First-principles data

When wz-CdS (P6_3mc) with 2.78% Br substitution on the S sublattice, 5.5×10²⁰ cm⁻³ (without spin-orbit coupling, r2SCAN+rVV10 cell size and shape kept as before doping, periodically spaced neutral dopants) is calculated with r2SCAN (remark: not checked against measurements), the band velocity at the Fermi surface normalized to the undoped band's (corrected for the dopant array's band folding) is 0.99, the retained spectral weight (unfolded band, Fermi surface) is 99 %, the Br character of the band at the Fermi surface is 1.2 % and the projected weight of the undoped band on the atom to be replaced, at the Fermi surface is 1.5 %. We ran TASK on r2SCAN geometries on cubic BN (F-43m) with Sn on 6.25% of the B sites (5.3×10²¹ cm⁻³) (periodic array of neutral dopants, at the undoped r2SCAN lattice, no spin-orbit coupling) (remark: not checked against measurements; the mass is rough, as the band is strongly mixed) and found that its band velocity at the Fermi surface normalized to the undoped band's (corrected for the dopant array's band folding) is 0.80. When GaAlAs2 (P-4m2) with Cd on 3.12% of the Ga sites (3.4×10²⁰ cm⁻³) (ordered alloy, periodic array of neutral dopants, at the undoped r2SCAN lattice, no spin-orbit coupling) is calculated with r2SCAN (remark: not checked against measurements), the band velocity at the Fermi surface normalized to the undoped band's (corrected for the dopant array's band folding) is 0.91, the retained spectral weight (unfolded band, Fermi surface) is 80 %, the Cd character of the band at the Fermi surface is 3.9 % and the projected weight of the undoped band on the atom to be replaced, at the Fermi surface is 0.4 %. We ran LAK on r2SCAN geometries on AlSb (space group F-43m) doped with 2.7×10²⁰ cm⁻³ Ge occupying 1.56% of the Sb sublattice (without spin-orbit coupling, r2SCAN+rVV10 cell size and shape kept as before doping, periodically spaced neutral dopants) (remark: not checked against measurements) and found that its band velocity at the Fermi surface normalized to the undoped band's (corrected for the dopant array's band folding) is 0.98, its retained spectral weight (unfolded band, Fermi surface) is 97 %, its Ge character of the band at the Fermi surface is 2.5 % and its projected weight of the undoped band on the atom to be replaced, at the Fermi surface is 1.3 %. When BP (F-43m) with Te on 1.56% of the P sites (6.7×10²⁰ cm⁻³) (periodic array of neutral dopants, at the undoped r2SCAN lattice, no spin-orbit coupling) is calculated with LAK on r2SCAN geometries (remark: not checked against measurements), the band velocity at the Fermi surface normalized to the undoped band's (corrected for the dopant array's band folding) is 1, the retained spectral weight (unfolded band, Fermi surface) is 98 %, the Te character of the band at the Fermi surface is 3.7 % and the projected weight of the undoped band on the atom to be replaced, at the Fermi surface is 1.0 %. When GaN (P63mc) with Hf on 2.78% of the Ga sites (1.2×10²¹ cm⁻³) (periodic array of neutral dopants, at the undoped r2SCAN lattice, no spin-orbit coupling) is calculated with HSE06 on r2SCAN geometries (remark: not checked against measurements), the band velocity at the Fermi surface normalized to the undoped band's (corrected for the dopant array's band folding) is 1.01, the retained spectral weight (unfolded band, Fermi surface) is 97 %, the Hf character of the band at the Fermi surface is 1.4 % and the projected weight of the undoped band on the atom to be replaced, at the Fermi surface is 1.0 %. When GaP (F-43m) with Si on 6.25% of the Ga sites (1.5×10²¹ cm⁻³) (periodic array of neutral dopants, at the undoped r2SCAN lattice, no spin-orbit coupling) is calculated with r2SCAN (remark: not checked against measurements), the band velocity at the Fermi surface normalized to the undoped band's (corrected for the dopant array's band folding) is 0.99, the retained spectral weight (unfolded band, Fermi surface) is 90 %, the Si character of the band at the Fermi surface is 6.4 % and the projected weight of the undoped band on the atom to be replaced, at the Fermi surface is 3.8 %. When Si-substituted rutile GeO2 (P42/mnm) ([Si] = 7.5×10²⁰ cm⁻³, 2.08% of Ge sites) (periodically repeated neutral dopants, lattice constants fixed at the undoped r2SCAN values, no SOC) is calculated with TASK on r2SCAN geometries (remark: not checked against measurements), the zone-folding-corrected conduction-band group velocity relative to the undoped band's, at the Fermi level that one electron per dopant would give is 0.99, the conduction-band unfolding weight at the nominal Fermi energy for one electron per impurity is 99 %, the silicon admixture in the conduction band at the level reached if each dopant gave one electron is 0.3 % and the CB weight on replaced host atom (undoped, at EF for n = N_dopant) is 1.2 %. When Zr-substituted rutile GeO2 (P42/mnm) ([Zr] = 7.5×10²⁰ cm⁻³, 2.08% of Ge sites) (periodically repeated neutral dopants, lattice constants fixed at the undoped r2SCAN values, no SOC) is calculated with r2SCAN (remark: not checked against measurements), the zone-folding-corrected conduction-band group velocity relative to the undoped band's, at the Fermi level that one electron per dopant would give is 0.98, the conduction-band unfolding weight at the nominal Fermi energy for one electron per impurity is 96 %, the zirconium admixture in the conduction band at the level reached if each dopant gave one electron is 0.2 % and the CB weight on replaced host atom (undoped, at EF for n = N_dopant) is 1.2 %. We ran r2SCAN on InP (F-43m) with a substitutional calcium concentration of 1.2×10²¹ cm⁻³ (6.25% of the indium sublattice) (without spin-orbit coupling, r2SCAN+rVV10 cell size and shape kept as before doping, periodically spaced neutral dopants) (remark: not checked against measurements) and found that its band velocity at the Fermi surface normalized to the undoped band's (corrected for the dopant array's band folding) is 0.72, its retained spectral weight (unfolded band, Fermi surface) is 76 %, its Ca character of the band at the Fermi surface is 3.8 % and its projected weight of the undoped band on the atom to be replaced, at the Fermi surface is 1.7 %. When AlP (space group F-43m) doped with 3.8×10²⁰ cm⁻³ Se occupying 1.56% of the P sublattice (periodically repeated neutral dopants, lattice constants fixed at the undoped r2SCAN values, no SOC) is calculated with HSE06 on r2SCAN geometries (remark: not checked against measurements), the band velocity at the Fermi surface normalized to the undoped band's (corrected for the dopant array's band folding) is 1.02, the retained spectral weight (unfolded band, Fermi surface) is 94 %, the Se character of the band at the Fermi surface is 1.7 % and the projected weight of the undoped band on the atom to be replaced, at the Fermi surface is 0.7 %. We ran HSE06 on r2SCAN geometries on BAs (F-43m) with a substitutional zinc concentration of 1.1×10²¹ cm⁻³ (3.12% of the boron sublattice) (periodically repeated neutral dopants, lattice constants fixed at the undoped r2SCAN values, no SOC) (remark: not checked against measurements) and found that its band velocity at the Fermi surface normalized to the undoped band's (corrected for the dopant array's band folding) is 0.96, its retained spectral weight (unfolded band, Fermi surface) is 75 %, its Zn character of the band at the Fermi surface is 6.5 % and its projected weight of the undoped band on the atom to be replaced, at the Fermi surface is 1.4 %.